Computed values

TaNb2V2 intermetallic [Cm]; vdW-DF-cx (remark: doubtful: it includes the strain energy of another functional's geometry); alloy formation enthalpy from the I4/m parent compounds TaNb4 and TaV4: 43.53 meV per atom
lanthanum bismuth oxide (La2BiO2) [I4/mmm], (001) in-plane biaxial strain of +1.6%, no out-of-plane cell relaxation; revTPSS; density of states within about 0.2 eV of the Fermi energy: 0.163 states/eV per atom
KTaO3 [Pm-3m], +2.4% shear strain between [110] and [001]; PET-OMAD-S (machine-learned potential); E(ε) − E(0): 2.110 meV per atom; τ: 2.235 GPa
ZrPt2S5Se [Cm]; HSE06; theoretical E_g^dir: 1.458 eV; hole effective mass m_h* harmonically averaged over directions: 0.380 mₑ